Simulation summary

According to PBEsol, a (010) thin film of PtNiSi2 (about 11 Å thick (on the ordered crystal's own axes), with Ge for the outermost Si) has an E_vac − EF of 4.7 eV.
At the PBEsol level, HfZrO4(001) [P21, no. 4] (10.4 Å film) (remark: doubtful) shows a calculated bandgap of 3.1 eV.
According to LDA, a two-dimensional (2D) nanosheet of Fe2PCl [P4mm, no. 99] (3 layers) (remark: doubtful) has an E_vac − EF of 3.9 eV.
At the r2SCAN level, Cu7Ni5Al4 [P-43m, no. 215] shows an atomic volume of 12 Å3/atom.